We ran transition-state theory on optB88-vdW//r2SCAN+rVV10 on the reaction O-H* + MoO2Cl2 → O-MoO2Cl* + HCl at a full inhibitor layer of butyl(dimethylamino)dimethylsilane (bound by SiMe2(nBu)(NMe2) + H* → SiC6H15* + C2H7N; 2.1 per nm²) on a-SiO2 slab with 4.1 surface OH per nm² (cell footprint 1.45 nm², gas pressure set to 10 Pa) (remark: not checked against measurements; one patch of a glass that a learned potential made; the slab has a lower form; with estimated vibrations) and found that its activation energy for reaction out of the adsorbed state from the Arrhenius equation at 400 °C is 0.91 eV, its log10 of the forward rate constant from the adsorbed state (s⁻¹) at 400 °C is 5.5, its log10 of the rate constant of the reverse reaction in s⁻¹ at 400 °C is 10.4 and its log10 of the reaction probability at 400 °C is -7.0.